First-principles data

formula	symmetry	case	method	result
ScPtGaAl	Cmc21	(010) surface, 9.7 Å film	DFT (r2SCAN)	density of states within about 0.2 eV of the Fermi level 0.530 states/eV per atom
Pt3In	P63/mmc	(0001) surface, 6.9 Å film	DFT (r2SCAN)	mean distance to the nearest neighbour 2.804 Å; distance between the film's outermost nuclei 4.851 Å; shortest distance between two atoms 2.793 Å
Nb3CN2	Immm	(001) surface, 14.1 Å film	DFT (r2SCAN)	calculated band gap 0.00 eV
Y2Fe2CSi2	C2/m	neutral Y vacancy, 28-atom cell	hybrid DFT (HSE06)	density of states within about 0.4 eV of the Fermi level 0.312 states/eV per atom
calcium metagermanate wollastonite	-	Fe-for-Ge substitution (Fe_Ge) (site 3 of 3), 1 in 6	DFT (PBEsol)	substitution energy 2.35 eV
Au₄TiMg	-	(010)-cut slab, about 9 Å thick ({001} on the underlying tetragonal axes)	vdW-DF-cx	calculated band gap 0.00 eV
Zr₂PbBaO₆	No. 44	-	AM05	calculated band gap 3.41 eV
In₂GeGa₂Te₅	No. 8	Pb-for-Ga substitution (Pb_Ga) (site 2 of 2), 1 in 6	MS1	density of states within about 0.4 eV of the Fermi level 0.323 states/eV per atom